{"formula": "Zr5CBi3", "sg": "P6_3/mcm", "xc": "r²SCAN", "single-crystal elastic constant C11 [GPa]": 172, "single-crystal elastic constant C12 [GPa]": 74.7, "single-crystal elastic constant C13 [GPa]": 63.7, "single-crystal elastic constant C33 [GPa]": 193, "single-crystal elastic constant C44 [GPa]": 41.3}
{"formula": "LaAg6Al6", "sg": "Immm", "xc": "r²SCAN", "single-crystal elastic constant C44 [GPa]": 33.4, "single-crystal elastic constant C55 [GPa]": 40.2, "single-crystal elastic constant C66 [GPa]": 40.7}
{"formula": "SrMg11Pd", "sg": "C2/m", "xc": "r²SCAN", "single-crystal elastic constant C46 [GPa]": 0.9}
{"formula": "K3InP2", "sg": "Ibam", "xc": "r2SCAN+rVV10", "single-crystal elastic constant C11 [GPa]": 27.1, "single-crystal elastic constant C12 [GPa]": 15.3, "single-crystal elastic constant C13 [GPa]": 9.7, "single-crystal elastic constant C22 [GPa]": 39.0, "single-crystal elastic constant C23 [GPa]": 19.0, "single-crystal elastic constant C33 [GPa]": 41.8}
{"formula": "RhV2S4", "sg": "C2/m", "xc": "r²SCAN", "single-crystal elastic constant C11 [GPa]": 180, "single-crystal elastic constant C12 [GPa]": 60.4, "single-crystal elastic constant C13 [GPa]": 49.7, "single-crystal elastic constant C22 [GPa]": 159, "single-crystal elastic constant C23 [GPa]": 54.4, "single-crystal elastic constant C33 [GPa]": 187}
{"formula": "Hf2TaIn", "sg": "P4/mmm", "xc": "r²SCAN", "single-crystal elastic constant C11 [GPa]": 147, "single-crystal elastic constant C12 [GPa]": 131, "single-crystal elastic constant C13 [GPa]": 99.7, "single-crystal elastic constant C33 [GPa]": 153, "single-crystal elastic constant C44 [GPa]": 91.5, "single-crystal elastic constant C66 [GPa]": 84.1}
{"formula": "YPd", "sg": "Pnma", "xc": "r²SCAN", "single-crystal elastic constant C11 [GPa]": 107, "single-crystal elastic constant C12 [GPa]": 77.5, "single-crystal elastic constant C13 [GPa]": 62.2, "single-crystal elastic constant C22 [GPa]": 126, "single-crystal elastic constant C23 [GPa]": 87.5, "single-crystal elastic constant C33 [GPa]": 131}
{"formula": "Ba3Pd4Al2", "sg": "C2/m", "xc": "r²SCAN", "single-crystal elastic constant C44 [GPa]": 19.9, "single-crystal elastic constant C55 [GPa]": 12.3, "single-crystal elastic constant C66 [GPa]": 15.1, "single-crystal elastic constant C15 [GPa]": -5.3, "single-crystal elastic constant C25 [GPa]": -2.3, "single-crystal elastic constant C35 [GPa]": -5.4}
{"formula": "TiAgZn", "sg": "P4/nmm", "xc": "r²SCAN", "single-crystal elastic constant C11 [GPa]": 199, "single-crystal elastic constant C12 [GPa]": 53.1, "single-crystal elastic constant C13 [GPa]": 81.4, "single-crystal elastic constant C33 [GPa]": 153, "single-crystal elastic constant C44 [GPa]": 61.8, "single-crystal elastic constant C66 [GPa]": 10.2}
{"formula": "Na2SrGeS4", "sg": "R3c", "xc": "r²SCAN", "single-crystal elastic constant C11 [GPa]": 53.6, "single-crystal elastic constant C12 [GPa]": 19.1, "single-crystal elastic constant C13 [GPa]": 19.9, "single-crystal elastic constant C33 [GPa]": 68.7, "single-crystal elastic constant C44 [GPa]": 18.2, "single-crystal elastic constant C14 [GPa]": -2.8}
{"formula": "Fe4RhAl5", "sg": "Pmmm", "xc": "r²SCAN", "single-crystal elastic constant C11 [GPa]": 244, "single-crystal elastic constant C12 [GPa]": 122, "single-crystal elastic constant C13 [GPa]": 69.5, "single-crystal elastic constant C22 [GPa]": 157, "single-crystal elastic constant C23 [GPa]": 111, "single-crystal elastic constant C33 [GPa]": 334}
{"formula": "Zr2Pd2Zn3", "sg": "C2/m", "xc": "r²SCAN", "single-crystal elastic constant C44 [GPa]": 70.5, "single-crystal elastic constant C55 [GPa]": 54.4, "single-crystal elastic constant C66 [GPa]": 40.7, "single-crystal elastic constant C15 [GPa]": -7.2, "single-crystal elastic constant C25 [GPa]": 0.9, "single-crystal elastic constant C35 [GPa]": 14.2}
{"formula": "Na3AsS3 (sodium thioarsenite)", "sg": "P2_13", "xc": "r²SCAN", "single-crystal elastic constant C11 [GPa]": 42.2, "single-crystal elastic constant C12 [GPa]": 16.7, "single-crystal elastic constant C44 [GPa]": 15.0}
{"formula": "FeSi3", "sg": "P2_1/m", "xc": "r²SCAN", "single-crystal elastic constant C11 [GPa]": 366, "single-crystal elastic constant C12 [GPa]": 94.8, "single-crystal elastic constant C13 [GPa]": 68.4, "single-crystal elastic constant C22 [GPa]": 312, "single-crystal elastic constant C23 [GPa]": 60.0, "single-crystal elastic constant C33 [GPa]": 285}
{"formula": "LaCoNiP2", "sg": "I-4m2", "xc": "r²SCAN", "single-crystal elastic constant C11 [GPa]": 248, "single-crystal elastic constant C12 [GPa]": 49.6, "single-crystal elastic constant C13 [GPa]": 92.5, "single-crystal elastic constant C33 [GPa]": 138, "single-crystal elastic constant C44 [GPa]": 66.3, "single-crystal elastic constant C66 [GPa]": 80.4}
{"formula": "Cu(NH3)2Br", "sg": "C2/c", "xc": "r2SCAN+rVV10", "single-crystal elastic constant C44 [GPa]": 3.4, "single-crystal elastic constant C55 [GPa]": 10.1, "single-crystal elastic constant C66 [GPa]": 6.2, "single-crystal elastic constant C15 [GPa]": -10.0, "single-crystal elastic constant C25 [GPa]": -0.3, "single-crystal elastic constant C35 [GPa]": -1.5}